CH3CH2I* dissociating into CH2CH2I* and H* on Mo (110) precovered with 1.1 methylbenzene per square nanometre (cell cross-section 1.75 nm^2) was studied in harmonic transition-state theory on rev-vdW-DF2 (remark: this method missed its lab check on clean surfaces' barriers; an adsorbed state may be short-lived; the path may rise further; only an estimate, as no saddle converged; further bonds break past the saddle), where its log10 of the reverse rate constant in s⁻¹ at 300 °C, per site at unit coverages equals 12.3.
Within harmonic transition-state theory on rev-vdW-DF2, the reaction Ta((CH3)3CN)(N(CH3)2)* → Ta(N(CH3)2)* + (CH3)3CN* on Al-terminated Al3Ta(110) precovered with 17.2 Al per nm² (cell cross-section 1.4 nm^2) (remark: this method missed its lab check on clean surfaces' barriers; the surface itself rearranges; an adsorbed state may be short-lived; the barrier may be too high, as the path starts above the reactants' lowest state; the saddle has no imaginary mode on a rigid slab; a lower path, on which other bonds change too, may exist) is found to have a log10 of the reverse rate constant in s⁻¹ at 300 °C, per site at unit coverages of 2.9.
Within harmonic transition-state theory on r2SCAN+rVV10//rev-vdW-DF2, the reaction Ni(tmeda)Cl* + Al(CH3)3Cl* → Ni(tmeda)(CH3)Cl* + Al(CH3)2Cl* on Al-terminated Ni2Al3(10-11) (tmeda: tetramethylethylenediamine) (remark: the same calculation in rev-vdW-DF2 missed its lab check on barriers; a bond is so stretched that an adsorbate may be little more than its pieces) is found to have a log10 of the reverse rate constant in s⁻¹ at 300 °C, per site at unit coverages of 2.4.
Within harmonic transition-state theory on RPBE//rev-vdW-DF2, the reaction HCOOH* → HCO* + OH* on Ru(0001) precovered with 1.9 (MeCp) per nm² (cell cross-section 1.59 nm^2) (remark: an adsorbed state may be short-lived) is found to have a log10 of the reverse rate constant in s⁻¹ at 300 °C, per site at unit coverages of 4.6.
Within harmonic transition-state theory on RPBE//rev-vdW-DF2, Al(CH3)2Cl* dissociation to Al(CH3)2* and Cl* on the Al/Ni-terminated NiAl(110) surface with 22.4 preadsorbed Ni atoms per nm² (cell cross-section 0.94 nm^2) (remark: an adsorbed state may be short-lived; the surface itself rearranges; the layer rearranges into a lower form than its reference; the layer rearranges into a higher form than its reference, and a lower one may exist) is found to have a log10 of the reverse rate constant in s⁻¹ at 300 °C, per site at unit coverages of 7.1.
Within harmonic transition-state theory on RPBE//rev-vdW-DF2, the surface reaction NH3(ads) + O(ads) → NH2(ads) + OH(ads) on Hf/N-terminated HfN(100) is found to have a log10 of the reverse rate constant in s⁻¹ at 300 °C, per site at unit coverages of 9.2.
Within harmonic transition-state theory on RPBE//rev-vdW-DF2, the reaction Ru(acac)2* → Ru(acac)* + acac* on Al-terminated RuAl(100) precovered with 7.4 Al per nm² (1.61 nm² cell, acac: acetylacetonate) (remark: the surface itself rearranges) is found to have a log10 of the reverse rate constant in s⁻¹ at 300 °C, per site at unit coverages of -0.2.
the reaction AlH(acac)* → AlH* + acac* on Pt(111) (acac: acetylacetonate) was studied in harmonic transition-state theory on RPBE//rev-vdW-DF2 (remark: DFT didn't follow the whole path), where its log10 of the reverse rate constant in s⁻¹ at 300 °C, per site at unit coverages equals 13.0.
SiH2Cl2* → SiHCl2* + H* on O-precovered, Si-terminated tetragonal WSi2(112) (12.9 O/nm²) (cell cross-section 1.24 nm^2) was studied in harmonic transition-state theory on RPBE//rev-vdW-DF2 (remark: the surface itself rearranges; the barrier may be too high, as the path starts above the reactants' lowest state; the layer rearranges into a higher form than its reference, and a lower one may exist; may include a further rebuilding of the surface), where its log10 of the reverse rate constant in s⁻¹ at 300 °C, per site at unit coverages equals -6.5.
bond scission in Si3H8* to give SiH3SiH2* and SiH3* on Si-terminated NbSi2(10-12) with a pre-existing Nb adlayer of 16.9 atoms per nm² (cell cross-section 1.53 nm^2) was studied in harmonic transition-state theory on RPBE//rev-vdW-DF2 (remark: the surface itself rearranges; the layer rearranges into a lower form than its reference; an adsorbed state may be short-lived; the layer is metastable; only an estimate, as no saddle converged; may be too fast, as any rise to the separated fragments isn't counted; a reactant or product has no intact minimum), where its log10 of the reverse rate constant in s⁻¹ at 300 °C, per site at unit coverages equals -8.7.
the reaction RhCp(CO)2* → Rh(cyclo[CCHCHCHCH])(CO)2* + H* on Si-terminated MnP-type RhSi(011) (axes b < a < c) was studied in harmonic transition-state theory on RPBE//rev-vdW-DF2 (remark: an adsorbate's ring lies on the surface, and has nearly left its metal), where its log10 of the reverse rate constant in s⁻¹ at 300 °C, per site at unit coverages equals -1.5.
Within harmonic transition-state theory on optB88-vdW//rev-vdW-DF2, the reaction AlH(CH3)2* → AlH(CH3)* + CH3* on the Al/Co termination of CoAl(110) precovered by Cl at 6.6 per nm² (cell cross-section 0.91 nm^2) (remark: the same calculation in rev-vdW-DF2 missed its lab check on clean surfaces' barriers; a bond is so stretched that an adsorbate may be little more than its pieces; an adsorbed state may be short-lived; the barrier may be too high, as the path starts above the reactants' lowest state; further bonds break past the saddle) is found to have a log10 of the reverse rate constant in s⁻¹ at 300 °C, per site at unit coverages of 7.3.
the reaction Cu(hfac)* → Cu* + hfac* on Al/Cu-terminated θ-CuAl2(101) (hfac: hexafluoroacetylacetonate) was studied in harmonic transition-state theory on r2SCAN+rVV10//rev-vdW-DF2 (remark: the same calculation in rev-vdW-DF2 missed its lab check on barriers; the surface itself rearranges; the saddle has no imaginary mode on a rigid slab; the barrier may be far too high, as the path may not begin at the reactant's lowest pose), where its log10 of the reverse rate constant in s⁻¹ at 300 °C, per site at unit coverages equals 6.0.
the reaction Ir(cod)(Cp)* + O* → Ir(cod)* + cyclo[CH(O)CHCHCHCH]* on Ir(211) (cod: 1,5-cyclooctadiene) was studied in harmonic transition-state theory on rev-vdW-DF2 (remark: this method missed its lab check on barriers; the saddle is only one stage's, and another may be higher; the barrier may be far too high, as the path may not begin at the reactant's lowest pose; DFT didn't follow the whole path), where its log10 of the reverse rate constant in s⁻¹ at 300 °C, per site at unit coverages equals -20.3.
Within harmonic transition-state theory on optB88-vdW//rev-vdW-DF2, the elementary step SiH2I2(ads) → SiHI2(ads) + H(ads) on PF3-precovered (2.9 nm⁻²) δ-Ni2Si(100) with Ni termination, indexed in the b < a < c setting (cell cross-section 1.05 nm^2) (remark: the same calculation in rev-vdW-DF2 missed its lab check on clean surfaces' barriers; the layer rearranges into a higher form than its reference, and a lower one may exist) is found to have a log10 of the reverse rate constant in s⁻¹ at 300 °C, per site at unit coverages of 10.4 and a log10 of the reactive sticking probability at 300 °C, assuming no blocking by the layer of 0.0.
the reaction Rh(CH2CHCH2)3* → Rh(CH2CHCH2)2* + CH2CHCH2* on Rh(111) precovered with 3.8 I per nm² (1.57 nm² cell) was studied in harmonic transition-state theory on RPBE//rev-vdW-DF2 (remark: only an estimate, as no saddle converged), where its log10 of the reverse rate constant in s⁻¹ at 300 °C, per site at unit coverages equals 3.8.
the reaction NH* + O* → OH* + N* on Si-terminated CoSi2(111) precovered with 9.9 N per nm² (cell cross-section 1.12 nm^2) was studied in harmonic transition-state theory on RPBE//rev-vdW-DF2 (remark: the surface itself rearranges; the layer rearranges into a higher form than its reference, and a lower one may exist; the program warned about an electronic state; may include a further rebuilding of the surface), where its log10 of the reverse rate constant in s⁻¹ at 300 °C, per site at unit coverages equals 9.0.
the splitting of surface-bound SiF2I2 into surface-bound SiFI2 and one fluorine adatom on the silicon/titanium-terminated (131) face of C54 TiSi2 (a-axis shortest, c-axis longest) was studied in harmonic transition-state theory on r2SCAN+rVV10//rev-vdW-DF2 (remark: the same calculation in rev-vdW-DF2 missed its lab check on barriers; it probably has a faster way to split; only an estimate, as no saddle converged; a reactant or product has no intact minimum), where its log10 of the reverse rate constant in s⁻¹ at 300 °C, per site at unit coverages equals -6.2.
Within harmonic transition-state theory on rev-vdW-DF2, the reaction HCl* → Cl* + H* on Si-terminated PtSi(011) (axes b < a < c) precovered with 7.6 Pt per nm² (1.58 nm² cell) (remark: this method missed its lab check on clean surfaces' barriers; the surface itself rearranges; the layer rearranges into a lower form than its reference; the layer has a lower arrangement that the search missed; the saddle has no imaginary mode on a rigid slab) is found to have a log10 of the reverse rate constant in s⁻¹ at 300 °C, per site at unit coverages of -0.3.
Within harmonic transition-state theory on r2SCAN+rVV10//rev-vdW-DF2, the elementary step Ti(CH3)Cl3(ads) + H(ads) → TiCl3(ads) + CH4(ads) on the Al-terminated (110) surface of Al3Ti (remark: the same calculation in rev-vdW-DF2 missed its lab check on barriers; may include the slab's own magnetism; the barrier may be far too high, as the path may not begin at the reactant's lowest pose) is found to have a log10 of the reverse rate constant in s⁻¹ at 300 °C, per site at unit coverages of 0.3.
Within harmonic transition-state theory on rev-vdW-DF2, the reaction Sc(N(CH3)2)2* + H* → Sc(N(CH3)2)* + HN(CH3)2* on Sc/Si-terminated ScSi(010) (axes c < a < b) (remark: this method missed its lab check on barriers; the saddle is only one stage's, and another may be higher; DFT didn't follow the whole path) is found to have a log10 of the reverse rate constant in s⁻¹ at 300 °C, per site at unit coverages of 12.3.
Within harmonic transition-state theory on optB88-vdW//rev-vdW-DF2, the reaction Co(tmeda)(C2H4)Cl* → Co(tmeda)Cl* + C2H4* on Co(0001) (tmeda: tetramethylethylenediamine) (remark: the same calculation in rev-vdW-DF2 missed its lab check on barriers; a pose with a barely broken bond is lower; only an estimate, as no saddle converged) is found to have a log10 of the reverse rate constant in s⁻¹ at 300 °C, per site at unit coverages of 6.2.
Within harmonic transition-state theory on RPBE//rev-vdW-DF2, the surface reaction SiCl3N(CH3)2(a) → SiCl2N(CH3)2(a) + Cl(a) on the Si termination of HfSi(210) (unit cell axes b < c < a) is found to have a log10 of the reverse rate constant in s⁻¹ at 300 °C, per site at unit coverages of -6.1 and a log10 γ at 300 °C, γ = reaction probability per gas-surface collision of -12.7.
cleavage of CO2* into CO* and O* on NiSi(111) with Ni/Si termination and 8.6 preadsorbed CO per nm² (cell cross-section 1.16 nm^2) was studied in harmonic transition-state theory on RPBE//rev-vdW-DF2 (remark: the layer rearranges into a higher form than its reference, and a lower one may exist; the surface itself rearranges), where its log10 of the reverse rate constant in s⁻¹ at 300 °C, per site at unit coverages equals 6.0.